First-principles data

r²SCAN run on bcc Ta, +1% uniaxial deformation along [001] finished: resistivity times mean free path, ρλ (in the basal plane) = 4.301 10⁻¹⁶ Ω m², resistivity times mean free path, ρλ (along c) = 4.449 10⁻¹⁶ Ω m², energy relative to the unstrained cell = 0.555 meV/atom, uniaxial stress, positive in tension = 1.194 GPa
r2SCAN+D3(BJ)-ATM run on AgAlSO5 [C2/c, monoclinic] finished: mean electron mass = 0.46 electron masses
MACE-MPA-0 (machine-learned potential) run on Ti3RuCu4 [P4/mmm, tetragonal] finished: energy of formation = -0.26 eV per atom
PET-MAD-S 1.6 (machine-learned potential) run on FeSi-type RuSi [P213], -1% uniaxial strain along [110] (remark: without LO-TO splitting) finished: top optical phonon = 409 cm⁻¹
PBEsol run on Rb2GeF4Br2 [I4/mmm], +1.5% biaxial strain in the (100) plane finished: static permittivity = 5.1
HSE06 run on CsMgAgS2 [Cmme, orthorhombic], ε_biax = -3% in the (010) plane finished: longest distance from S to its first shell of neighbours = 2.459 Å, strain normal to the (010) plane = 1.840 %
PET-OMAD-S (machine-learned potential) run on Pb2CdSnSe4 [P2/m] (remark: without LO-TO splitting) finished: top optical phonon = 146 cm⁻¹
PBEsol run on NaSr2AgCl6 [R3, rhombohedral] finished: theoretical smallest direct gap = 3.390 eV